Computed values

When one impact of a neutral 50 eV Ar atom on Br/Si(100)-(2×1) (two Br per dimer, one on each atom) (incident at 55° from the normal, on a line that passes 1.80 Å from Br 2.1 Å above the top and 1.84 Å from Br 2.1 Å above the top, slab at 0 K, at the moment of the greatest force on the projectile) is calculated with PBEsol on r2SCAN geometries (remark: not checked against measurements; one trajectory, not a mean), the E_pot relative to the resting slab plus the isolated projectile is 20.68 eV.
We ran RPBE on r2SCAN geometries on one impact of a neutral 15 eV Ar atom on TiN(100) surface without adsorbates (θin = 0°, aimed 0.1 Å from the topmost atom, here N, along a line 0.10 Å from N in the top level and 0.10 Å from Ti 2.2 Å below the top level, surface at 0 K, at peak projectile force) (remark: not checked against measurements; one trajectory, not a mean) and found that its E_pot relative to the resting slab plus the isolated projectile is 10.63 eV.
We ran RPBE on r2SCAN geometries on one impact of a neutral 35 eV Ar atom on bare Ru(0001) (incident along the normal, aimed at a point 0.1 Å from the highest Ru atom, on a line that passes 0.10 Å from Ru at the top and 1.48 Å from Ru 2.0 Å below the top, slab at 0 K, at the moment of the greatest force on the projectile) (remark: not checked against measurements; one trajectory, not a mean) and found that its E_pot relative to the resting slab plus the isolated projectile is 26.68 eV.
When one impact of a neutral 15 eV Ar atom on Cl/Cu(111) with 9.1 Cl per nm² added to the bare surface (incident along the normal, aimed at a point 0.1 Å from the highest atom, which is Cl, on a line that passes 0.11 Å from Cl 1.6 Å above the top and 1.10 Å from Cu 0.4 Å below the top, slab at 0 K, at the moment of the greatest force on the projectile) is calculated with r2SCAN+rVV10 on r2SCAN geometries (remark: not checked against measurements; one trajectory, not a mean), the E_pot relative to the resting slab plus the isolated projectile is 7.81 eV.
When one impact of a neutral 25 eV H atom on MgO(100) surface without adsorbates (incident along the normal, on a line that passes 1.09 Å from O at the top and 1.11 Å from Mg at the top, slab at 0 K, at the moment of the greatest force on the projectile) is calculated with r²SCAN (remark: not checked against measurements; one trajectory, not a mean), the E_pot relative to the resting slab plus the isolated projectile is 16.90 eV.
When one impact of a neutral 25 eV He atom on clean (100)-oriented tungsten surface (perpendicular impact, aimed 0.55 Å laterally from a surface W at the very top and 1.49 Å from a deeper W 1.5 Å beneath the top, 0 K slab, at the instant of greatest force on the projectile) is calculated with r2SCAN+rVV10 on r2SCAN geometries (remark: not checked against measurements; one trajectory, not a mean), the E_pot relative to the resting slab plus the isolated projectile is 18.49 eV.